{"formula": "CaVO3", "sg": "P-1", "xc": "r2SCAN+U", "conduction-band density-of-states effective mass [m_e]": 1.1, "Nc at room temperature [cm^-3]": 3.1e+19, "spacing of the two lowest conduction bands in the spin channel of the CBM [eV]": 0.71, "hole effective mass [m_e]": 4.5, "mh* (DOS) [m_e]": 18, "hole effective density of states (Nv) at room temperature [cm^-3]": 1.8e+21}
{"formula": "Rb2InPuCl6", "sg": "P21/c", "xc": "r2SCAN+rVV10", "conduction-band density-of-states effective mass [m_e]": 11, "Nc at room temperature [cm^-3]": 9.6e+20, "spacing of the two lowest conduction bands in the spin channel of the CBM [eV]": 0.00, "absolute energy difference between the majority- and minority-spin conduction band edges [eV]": 1.63, "mh* (DOS) [m_e]": 24, "hole effective density of states (Nv) at room temperature [cm^-3]": 2.9e+21}
{"formula": "Cs2LiCuCl6", "sg": "I4/mmm", "xc": "r2SCAN+rVV10", "conduction-band density-of-states effective mass [m_e]": 7.2, "Nc at room temperature [cm^-3]": 4.9e+20, "hole effective mass [m_e]": 2.7, "mh* (DOS) [m_e]": 5.0, "hole effective density of states (Nv) at room temperature [cm^-3]": 2.8e+20, "energy separation ΔE to the next valence band [eV]": 0.00}
{"formula": "RbGd(SO4)2", "sg": "P2/c", "xc": "DFT (r2SCAN)", "conduction-band density-of-states effective mass [m_e]": 45, "Nc at room temperature [cm^-3]": 7.6e+21, "spacing of the two lowest conduction bands in the spin channel of the CBM [eV]": 0.00, "absolute energy difference between the majority- and minority-spin conduction band edges [eV]": 1.59, "hole effective mass [m_e]": 20, "mh* (DOS) [m_e]": 13}
{"formula": "Rb2PdI4", "sg": "P4/mmm", "xc": "r2SCAN+rVV10", "conduction-band density-of-states effective mass [m_e]": 1.0, "Nc at room temperature [cm^-3]": 2.5e+19, "energy offset of the second conduction band from the first [eV]": 3.99, "hole effective mass [m_e]": 0.90, "mh* (DOS) [m_e]": 1.3, "hole effective density of states (Nv) at room temperature [cm^-3]": 3.6e+19}
{"formula": "C8H14O6", "sg": "P21", "xc": "r2SCAN+rVV10", "conduction-band density-of-states effective mass [m_e]": 1.4, "Nc at room temperature [cm^-3]": 4e+19, "energy offset of the second conduction band from the first [eV]": 0.35, "hole effective mass [m_e]": 8.5, "mh* (DOS) [m_e]": 9.6, "hole effective density of states (Nv) at room temperature [cm^-3]": 7.5e+20}
{"formula": "KPdScCl6", "sg": "P312", "xc": "r2SCAN+rVV10", "conduction-band density-of-states effective mass [m_e]": 11, "Nc at room temperature [cm^-3]": 9.5e+20, "spacing of the two lowest conduction bands in the spin channel of the CBM [eV]": 0.01, "hole effective mass [m_e]": 15, "mh* (DOS) [m_e]": 16, "hole effective density of states (Nv) at room temperature [cm^-3]": 1.6e+21}
{"formula": "Sr3Sc2TeO9", "sg": "P-3m1", "xc": "DFT (r2SCAN)", "conduction-band density-of-states effective mass [m_e]": 1.1, "Nc at room temperature [cm^-3]": 3.1e+19, "energy offset of the second conduction band from the first [eV]": 0.71, "hole effective mass [m_e]": 1.6, "mh* (DOS) [m_e]": 1.9, "hole effective density of states (Nv) at room temperature [cm^-3]": 6.6e+19}
{"formula": "double perovskite Ca3TeO6", "xc": "DFT (r2SCAN)", "conduction-band density-of-states effective mass [m_e]": 0.60, "Nc at room temperature [cm^-3]": 1.2e+19, "energy offset of the second conduction band from the first [eV]": 0.07, "hole effective mass [m_e]": 4.8, "mh* (DOS) [m_e]": 7.9, "hole effective density of states (Nv) at room temperature [cm^-3]": 5.5e+20}
{"formula": "Ba2Fe(HP2O7)(P2O7)", "sg": "P1", "xc": "r2SCAN+U", "conduction-band density-of-states effective mass [m_e]": 21, "Nc at room temperature [cm^-3]": 2.4e+21, "spacing of the two lowest conduction bands in the spin channel of the CBM [eV]": 0.01, "absolute energy difference between the majority- and minority-spin conduction band edges [eV]": 3.31, "hole effective mass [m_e]": 11, "mh* (DOS) [m_e]": 6.7}
{"formula": "Cu2Ga2TeSe3", "sg": "C2", "xc": "DFT (r2SCAN)", "conduction-band density-of-states effective mass [m_e]": 0.082, "Nc at room temperature [cm^-3]": 5.9e+17, "energy offset of the second conduction band from the first [eV]": 1.44, "hole effective mass [m_e]": 0.59, "mh* (DOS) [m_e]": 0.72, "hole effective density of states (Nv) at room temperature [cm^-3]": 1.5e+19}
{"formula": "Zn3GaRhO6", "sg": "R3m", "xc": "DFT (r2SCAN)", "conduction-band density-of-states effective mass [m_e]": 0.34, "Nc at room temperature [cm^-3]": 5e+18, "energy offset of the second conduction band from the first [eV]": 1.25, "hole effective mass [m_e]": 7.2, "mh* (DOS) [m_e]": 7.4, "hole effective density of states (Nv) at room temperature [cm^-3]": 5e+20}
{"formula": "Cs2HgSe2", "sg": "Pbam", "xc": "r2SCAN+rVV10", "conduction-band density-of-states effective mass [m_e]": 0.56, "Nc at room temperature [cm^-3]": 1.1e+19, "energy offset of the second conduction band from the first [eV]": 0.67, "hole effective mass [m_e]": 3.8, "mh* (DOS) [m_e]": 7.4, "hole effective density of states (Nv) at room temperature [cm^-3]": 5.1e+20}
{"formula": "Pb3Ga3Ge2SbO14", "sg": "P321", "xc": "DFT (r2SCAN)", "conduction-band density-of-states effective mass [m_e]": 0.53, "Nc at room temperature [cm^-3]": 9.6e+18, "energy offset of the second conduction band from the first [eV]": 1.75, "hole effective mass [m_e]": 2.2, "mh* (DOS) [m_e]": 3.0, "hole effective density of states (Nv) at room temperature [cm^-3]": 1.3e+20}
{"formula": "KFe2Se3", "sg": "Cmcm", "xc": "DFT (r2SCAN)", "conduction-band density-of-states effective mass [m_e]": 6.5, "Nc at room temperature [cm^-3]": 4.1e+20, "spacing of the two lowest conduction bands in the spin channel of the CBM [eV]": 0.00, "hole effective mass [m_e]": 1.4, "mh* (DOS) [m_e]": 2.1, "hole effective density of states (Nv) at room temperature [cm^-3]": 7.6e+19}
{"formula": "lacunar spinel GaTi4S8", "xc": "hybrid DFT (HSE06)", "conduction-band density-of-states effective mass [m_e]": 1.2, "Nc at room temperature [cm^-3]": 3.4e+19, "hole effective mass [m_e]": 2.1, "mh* (DOS) [m_e]": 2.0, "hole effective density of states (Nv) at room temperature [cm^-3]": 7e+19}